Within PBE, orthorhombic sodium borofluoride (+1% biaxial strain parallel to (001)) is found to have a computed lowest direct band-gap energy E_dir of 7.971 eV.

W3MoSe4Te4 (Pmm2, orthorhombic) (+2% uniaxial strain parallel to [001]) was studied in PBEsol, where its computed band gap equals 0.67 eV.

Within PBE, CaHfAu8Sb4 (C2/m) is found to have a mean atomic volume of 22.0 A^3/atom.

A 2D slab of PbBi2Te4 was studied in r2SCAN, where its ionization energy equals 5.57 eV.